crystal  space group  system  theory  first plasmon energy E$_p$ (best-conducting or mean polarisation) [eV]  photon energy at which the interband ε$_2$ reaches 1 for the best-conducting or the mean polarization [eV]
Sc3SiC  Pm-3m  wavelength: 365, thickness: 10  r2SCAN, for the best-conducting or the mean polarisation  0.67  0.85